Simulation summary

## C₇H₈N₂ (space group I4̄)
r2SCAN+rVV10 results
C 2p orbital occupancy per atom: 2.8
VBM-referenced center of mass of the occupied C 2p partial DOS: -4.37 eV
H 1s orbital occupancy per atom: 0.6
VBM-referenced center of mass of the occupied H 1s partial DOS: -5.84 eV
N 2p orbital occupancy per atom: 4.1
VBM-referenced center of mass of the occupied N 2p partial DOS: -3.73 eV

## C16H16O2 (space group P21/c)
r2SCAN+rVV10 results
C 2p orbital occupancy per atom: 2.8
VBM-referenced center of mass of the occupied C 2p partial DOS: -4.68 eV
H 1s orbital occupancy per atom: 0.7
VBM-referenced center of mass of the occupied H 1s partial DOS: -4.88 eV
O 2p orbital occupancy per atom: 4.6
VBM-referenced center of mass of the occupied O 2p partial DOS: -3.08 eV